DFT results

amorphous InGaZnO4 of low density (5.53 g/cm³), H atom (of a hydroxyl; nearest O at 0.962 and 2.29 Å; its O has Ga at 1.84 Å (which has 5 O), Zn at 1.95 Å (4 O)) at interstitial H (charge -1; as a hydroxyl; nearest metals Ga at 2.4 Å, Zn at 2.5 Å, Ga at 2.7 Å, In at 2.9 Å and Zn at 3.0 Å) by LAK on r2SCAN geometries (remark: such values missed their lab check, which had only other elements; a learned potential made the glass; metals trap two of the electrons, and in HSE06 such forms are almost never as stable as charge +1; includes a lasting rearrangement of the glass) → nuclear quadrupole coupling constant C_Q of ²H 0.309 MHz, quadrupolar asymmetry parameter ηQ 0.06
amorphous phase of In-Ga-Zn-O with 4:2:3 cation stoichiometry, O atom (bonded to 2 In, 1 Ga and 1 Zn; 3.20 Å from the defect) at interstitial H (charge -1; as a hydroxyl; nearest metals Zn at 2.3 Å, Zn at 2.5 Å, Zn at 2.7 Å, In at 2.7 Å and In at 2.8 Å) by r2SCAN meta-GGA (remark: such values missed their lab check; a learned potential made the glass; it may ionize in a larger cell; metals trap two of the electrons, and in HSE06 such forms are almost never as stable as charge +1) → nuclear quadrupole coupling constant C_Q of ¹⁷O 2.72 MHz, quadrupolar asymmetry parameter ηQ 0.74
ligand-loss step Al(CH3CH(CH2)CH3)3Cl(ad) → Al(CH3CH(CH2)CH3)2Cl(ad) + CH3CH(CH2)CH3(ad) on the Al/Ni-terminated NiAl(110) slab by harmonic transition-state theory on RPBE//rev-vdW-DF2 (remark: only an estimate, as no saddle converged) → base-10 logarithm of the forward reaction rate constant in s⁻¹ at 200 °C 9.9, base-10 logarithm of the forward reaction rate constant in s⁻¹ at 300 °C 10.4, base-10 logarithm of the forward reaction rate constant in s⁻¹ at 400 °C 10.7, log10(k_rev/s⁻¹) at 300 °C, per site at unit coverages 5.2
H-precovered Si0.5Ge0.5(001)-(2×1), reaction site excepted, reaction Cl* + H* → HCl(g) (recombinative desorption) at neighbouring atoms of two dimers in one row (Si-Cl and Si-H), cell cross-section 2.46 nm² parallel to the surface by transition-state theory on RPBE//r2SCAN+rVV10 (remark: r2SCAN+rVV10 missed its lab check on barriers; one random arrangement of the alloy; the products lie above the transition state) → log10 of the rate constant in s⁻¹ at 400 °C -6.4, log10 of the rate constant in s⁻¹ at 600 °C -1.7, log10 of the rate constant in s⁻¹ at 800 °C 1.3, log10 of the rate constant in s⁻¹ at 1000 °C 3.3
Pca2_1 ZrO2 (100) slab in vacuum (6 cation layers), polar axis c, 1×2 cell, bare, doped with 1 Ti for Zr per 51 Å² cell, dopants in the outermost cation layer by LDA on r2SCAN+rVV10 geometries (remark: not checked against measurements) → dopant solution energy (rutile TiO2 consumed, monoclinic ZrO2 formed) -0.774 eV per Ti, ΔE_vac(doped) − ΔE_vac(undoped) with ΔE_vac taken as dopant-side face minus far face 0.78 eV
isolated neutral Ti–Pb atom pair, interaction energy as a fraction of the bare internuclear repulsion, lowest state identified by scalar-relativistic r2SCAN (remark: not checked against measurements; r2SCAN's free Ti atom has a configuration that isn't the lowest in CCSD(T); lacks spin-orbit coupling, which matters here) → screening function φ(1 Å) 0.00735, screening function φ(1.1 Å) 0.00540, screening function φ(1.2 Å) 0.00397, screening function φ(1.3 Å) 0.00291, screening function φ(1.4 Å) 0.00211, screening function φ(1.5 Å) 0.00150
H-Si(100) surface (2×1, 1 H on each dimer atom), etch step (*Si)2(*SiH)SiH + HCl(g) → (*Si)2SiHCl + *SiH2 (HCl breaking the Si-Si dimer bond; doped with As; As in place of a subsurface Si, two bonds from the site), computational cell spanning 1.18 nm² in the surface plane by rev-vdW-DF2//r2SCAN+rVV10 (remark: r2SCAN+rVV10 missed its lab check on barriers; a state is metallic, and so sensitive to the k-mesh; for very heavy doping, and the dopant's effect is uncertain by about 0.1 eV) → E_act (adsorbed reactants → TS) 1.10 eV, E(TS) − E(separated reactants) 0.95 eV, backward activation energy Ea,b 1.74 eV, effective barrier (largest energy rise from an earlier to a later state along the pathway) 1.10 eV
gas-phase reaction [Ba(OMe)2]2 → 2 Ba(OMe)2 by a collision-limit estimate on ωB97M(2)//PBE0-D3(BJ) (remark: not checked against measurements) → log10 of the upper-bound first-order rate constant (s⁻¹) in the high-pressure limit at 200 °C -2.4, log10 of the upper-bound first-order rate constant (s⁻¹) in the high-pressure limit at 300 °C 1.6, log10 of the upper-bound first-order rate constant (s⁻¹) in the high-pressure limit at 400 °C 4.4
NH2 on α-cristobalite SiO2(101) with 4.9 Si-CH3/nm², non-dissociative adsorption, θ = 0.61 nm⁻² by r2SCAN+rVV10 → shortest non-bonded adsorbate H to surface O distance 2.31 angstrom, largest Δr(N–H) upon adsorption 0.002 angstrom
O3 adsorbed on a freestanding MoS2 monolayer with one S vacancy per 16 top-layer S sites, non-dissociative adsorption, θ = 0.72 nm⁻² by r2SCAN+rVV10 (remark: at best metastable, as a reacted form is lower in r2SCAN+rVV10) → q_ads (Bader, net) -1.17 e, adsorption-induced vacuum level shift 0.12 eV
Pca2_1 ZrO2 (011) slab in vacuum (8 cation layers), polar axis: c, adsorbed H2O: 4 per face, cell area: 38 Å² by PBEsol on r2SCAN+rVV10 geometries (remark: not checked against measurements; includes the effect of the field from its faces' net charge) → slab energy in excess of the bulk crystal and free H2O at 0 K, divided by the total area of both surfaces -0.432 J m-2, ΔE vs. bulk m-phase (P21/c) and free H2O at 0 K -75.4 meV per cation
an O vacancy holding two H in amorphous Ga-Zn oxide (Ga:Zn = 1:1), mean over sites by r2SCAN + transition-state theory (remark: a learned potential made the glass; not checked against measurements) → log10 rate constant (s⁻¹) at 100 °C for M–H → M′–H transfer over the lowest barrier, q = 0 0.0, log10 rate constant (s⁻¹) at 250 °C for M–H → M′–H transfer over the lowest barrier, q = 0 3.9, log10 rate constant (s⁻¹) at 400 °C for M–H → M′–H transfer over the lowest barrier, q = 0 6.0
dissociative ionization of gaseous AlCl2(OH) into AlCl(OH) + Cl⁺ + 2 e⁻ by electron impact by B2GP-PLYP-D3(BJ)//ωB97X-D3(BJ) (remark: not checked against measurements) → thermodynamic threshold energy at 0 K 17.85 eV
vapor-phase elimination of atomic Cl from MoHCl3 to give MoHCl2 by B2GP-PLYP-D3(BJ)//ωB97X-D3(BJ) (remark: not checked against measurements) → bond dissociation energy at 0 K 3.96 eV
a shorted capacitor of wurtzite AlN (0001) between Ag(110) electrodes, 8 cation planes thick, fcc Ag strained to fit the film, abrupt single-domain model by r2SCAN+rVV10 (remark: not checked against measurements) → average out-of-plane polar off-centering of cations relative to anions in the bulk 0.59 angstrom
reaction Ir(cod)* → Ir(cyclo[CH2CH2CHCHCH2CHCHCH])* + H* on Al/Ir-terminated IrAl(110), cod: 1,5-cyclooctadiene by rev-vdW-DF2 → C–H distance in the transition state, breaking bond 1.72 angstrom, rigid-slab imaginary frequency at the first-order saddle point, given as a positive number 679 cm^-1, net charge on the adsorbate at the saddle point (Bader partitioning) -0.67 e, ΔZPE‡ (forward) -0.22 eV
TaN (P-6m2), free-standing 0.72 nm thick (0001) film, 5 atomic layers, both faces Ta-terminated, with 6.7 N atoms/nm² adsorbed in an ordered layer on the top face, 300 K, current along [11-20] by PBEsol + non-self-consistent spin-orbit coupling on rescaled r2SCAN geometries (remark: not checked against measurements) → G_ball/W 7.20 G₀/nm, G_ballistic/A 0.777 ×10¹⁵ S/m², bulk-normalized ballistic conductance per area 40.9, electrical conductivity normalized to the bulk value for the same constant relaxation time 38.8
bare C54-TiSi2(001), N atom (bonded to 2 Si and 2 Ti of the surface) of adsorbed atomic N, coverage 0.64 per nm² by r2SCAN ΔSCF on r2SCAN+rVV10 geometries (remark: its lab check passed, but had no case like this; the thin slab distorts; the surface is metastable, as it has a lower form) → N 1s core-level binding energy relative to EF (calibrated against one experimental peak) 396.73 eV
β-Si3N4 (0001) facet functionalized with NH2 at 6.0/nm² and NH at 6.0/nm², surface N atom (bonded to H and Si, and to Si of the adsorbate; donating an H bond to N; level with the adsorbate-free surface's top heavy atom) beside the adsorbed product of the step N-SiCl3* + H → N-SiCl2* + HCl (earlier: SiCl4 binds at N-H and loses Cl as HCl), adsorption density 0.67 nm⁻² by r2SCAN ΔSCF on r2SCAN+rVV10 geometries (remark: its lab check passed, but had no case like this; the product may have lower forms) → binding energy Eb of the nitrogen 1s level with respect to the vacuum level of the surface without adsorbates (calibrated to one measured line) 401.63 eV, N 1s binding energy shift relative to the substrate peak 1.21 eV, initial-state term of ΔEB(N 1s) relative to the substrate line 0.99 eV, core-hole screening contribution to the N 1s BE shift relative to the substrate signal 0.22 eV
sublimation Al2(C4H7O2)2(Et)4(s) → Al2(C4H7O2)2(Et)4(g) (C4H7O2 has SMILES CC(=O)C(C)[O-]), molecular solid, space group P-1, 2 f.u. per primitive cell, ordered approximation to the disordered crystal by r2SCAN-D4//rev-vdW-DF2 (remark: the same calculation in rev-vdW-DF2 missed its lab check on differences between like compounds) → static sublimation energy without vibrational contributions 140.1 kJ/mol, Δ_subH at 298 K (approximated by static Δ_subE − 2RT) 135.2 kJ/mol, ΔE_disp (D4 part of the static sublimation energy) 74.8 kJ/mol
adsorbate-free Mo(110), surface Mo atom (bonded to 10 Mo, and to Br of the adsorbate; level with the adsorbate-free surface's top heavy atom; one of 3 alike) beside reacted HBr (split into Br (on Mo) and H (on Mo)), adsorption density 0.89 nm⁻² by RPBE ΔSCF on r2SCAN+rVV10 geometries (remark: other products may be lower) → Mo 3d5/2 core-level binding energy relative to EF (calibrated against one experimental peak) 227.70 eV, Mo 3d5/2 binding energy shift relative to the substrate peak -0.19 eV
substitution step from [Zr(OH)4(H2O)2] + C2H4O2 to [Zr(C2H3O2)(OH)3(H2O)2] + H2O in water, ligand, in any protonation state: acetate by DLPNO-CCSD(T)/CBS//B3LYP-D4 plus ωB97M-V/SMD solvation with no outer waters (remark: not checked against measurements, and ωB97M-V/SMD's mean absolute error on binding constants is 8.1 log units) → log10 equilibrium constant (25 °C) 4.6
cubic diamond (C), substitutional nitrogen atom (N_C), q = +1, defect density 1×10²⁰ cm⁻³, without phonon-carrier scattering by PBEsol (partly with r2SCAN force constants) + T-matrix and Boltzmann transport (remark: the same calculation in r2SCAN missed its lab check on dopants that give free carriers) → lattice thermal conductivity κL at 200 K 4250 W m⁻¹ K⁻¹, lattice thermal conductivity κL at 400 K 1270 W m⁻¹ K⁻¹, lattice thermal conductivity κL at 600 K 822 W m⁻¹ K⁻¹
amorphous phase of In-Ga-Zn-O with 5:1:6 cation stoichiometry, O atom (neighbours Zn at 1.95 Å (which has 4 O), Zn at 1.96 Å (4 O), Zn at 1.98 Å (4 O), In at 2.30 Å (5 O)), melt-quench model no. 4, without defects, 1 eV smearing, energy calibration from the experimental ZnO peak position by r2SCAN with a full core hole (remark: such values missed their lab check; a learned potential made the glass) → leading-edge position of the O K-edge XAS at σ_abs = 0.25 Mb 532.10 eV, O K-edge XAS centroid (528–548 eV) 538.34 eV, O K-edge NEXAFS peak position (1st of 2) 535.3 eV, O K-edge photoabsorption peak location (no. 2 of 2) 545.1 eV